SnTaO3 (space group C2), interstitial Ag
functional: a hydrogen-like model (on r²SCAN's band mass)
remark: a hydrogen-like estimate
donor ionization energy: 0.00 eV
min(E$_T$ − E$_V$, E$_C$ − E$_T$) for the deepest defect level: 0.01 eV